## In2Ga4S9 (space group P-4n2)
r2SCAN+rVV10 results
ΔHf: -0.73 eV atom⁻¹

## PbCd3Si2O9 (space group P21/c)
DFT-r2SCAN results
ΔHf: -1.93 eV atom⁻¹

## Sc2CuSi (space group I41md)
r2SCAN+rVV10 results
ΔHf: -0.58 eV atom⁻¹

## HgTe (space group P6222)
r2SCAN+rVV10 results
ΔHf: -0.11 eV atom⁻¹
measured: HgTe (cubic, F-43m): formation enthalpy -32.2 kJ/mol, or -0.167 eV/atom (298 K)

## Ni2Po (space group P-3m1)
DFT-r2SCAN results
ΔHf: 0.04 eV atom⁻¹

## Ca2Mn2O5 (space group Pbam)
r2SCAN+U results
ΔHf: -2.62 eV atom⁻¹

## KBaSrYTi4O12 (space group Pmm2)
DFT-HSE06 results
ΔHf: -3.19 eV atom⁻¹

## CsRh6Al4Te2 (space group P4/mmm)
DFT-r2SCAN results
ΔHf: -0.94 eV atom⁻¹